Calculated properties

PdSe₂ (space group P-3m1, trigonal), with the lattice vectors of PdTe₂ / TPSS / calculated band gap Eg 0.0 eV; vs experimental value: unstrained PdSe2 (Pbca): band gap = 0.4 eV (thermal gap)
Hf₂ZrSnS₈ (space group C2/m, monoclinic) / DFT-HSE06 / calculated band gap Eg 0.7 eV
Na₆OS₂ (space group P-3m1, trigonal) / PBEsol+D3(BJ) / calculated band gap Eg 1.8 eV
SrTaPt (space group P4/nmm, tetragonal) / DFT-HSE06 / calculated band gap Eg 0.0 eV
InGaAl₂N₄ (space group I-42m, tetragonal), (001) biaxial strain, ε = +1.2% / GW (G0W0@r²SCAN) / calculated band gap Eg 3.3 eV
Zn₂TiO₄ (space group Pbam, orthorhombic), with the lattice vectors of Zn₂HfO₄ / DSH / calculated band gap Eg 4.8 eV; vs experimental value: unstrained Zn2TiO4 (cubic inverse spinel, Fd-3m): optical gap = 3.44 eV (direct Tauc plot, phase assigned within multiphase powder, diffuse reflectance Tauc plot)
TaNb₂Si₂ (space group P4/mbm, tetragonal) / HISS / calculated band gap Eg 0.0 eV
Ba₄CaTe₅ (space group I4/mmm, tetragonal) / DFT-PBEsol / calculated band gap Eg 1.4 eV
Sr₃OS₂ (space group P-3m1, trigonal) / DFT-HSE06 / calculated band gap Eg 3.5 eV
2H-BaNiO₃, +3% equibiaxial strain in (0001), other strain components zero / mBJ / calculated band gap Eg 2.7 eV
CaMg2As2 (space group P-3m1), on the lattice of CaMg2P2 / DFT-HSE06 / calculated band gap Eg 1.9 eV
CaB2O4 (space group Cccm) / DFT-HSE06 / calculated band gap Eg 7.4 eV
galena (PbS) (space group Fm-3m, cubic) / DFT-HSE06 / calculated band gap Eg 0.8 eV; vs experimental value: band gap = 0.42 eV (300 K)
Sr₂ScO₃Cl (space group P4/nmm, tetragonal), +3% uniaxial strain parallel to [110] / r²SCANh / calculated band gap Eg 5.4 eV
In₂GaBi₃ (space group I-4m2, tetragonal), with the lattice vectors of In₂GaSb₃ / HSEsol / calculated band gap Eg 0.0 eV
InGaTe₂I₂ (space group P1, triclinic) / optB86b-vdW / calculated band gap Eg 0.7 eV
NbWV2Si4 (space group Pmm2) / DFT-HSE06 / calculated band gap Eg 0.0 eV
Pd5In (space group R32), on the lattice of Ag5In / DFT-r2SCAN / calculated band gap Eg 0.0 eV
AlIn₃AsSb₃ (space group Cm, monoclinic) / DFT-HSE06 / calculated band gap Eg 0.7 eV
SrPdCl₆ (space group R-3m, rhombohedral) / DFT-HSE06 / calculated band gap Eg 1.9 eV
GeSiS₄ (space group I-4, tetragonal) / DFT-HSE06 / calculated band gap Eg 3.7 eV
K₂TlAsI₆ (space group R3, rhombohedral) / r²SCAN+D4 / calculated band gap Eg 1.5 eV
Cs₂SnCl₄Br₂ (space group C2/m, monoclinic) / DFT-HSE06 / calculated band gap Eg 3.4 eV
zincblende SiGe, (110) biaxial strain, ε = +2.4% / DFT-HSE06 / calculated band gap Eg 1.0 eV; vs experimental value: Si0.5Ge0.5 (alloy, amorphous): optical gap = 1.45 eV (film, hydrogenated a-Si,Ge:H, about 50 at.% Ge, glow discharge, Tauc plot)